RbScO2 (space group I-42d), Y(Sc) defect, 1 in 8 | DFT-r2SCAN | lattice constant a 6.003 Å | lattice constant c 8.597 Å | mean distance from the doped site to its 4 nearest neighbours 2.128 Å | change in volume per atom 1.850 %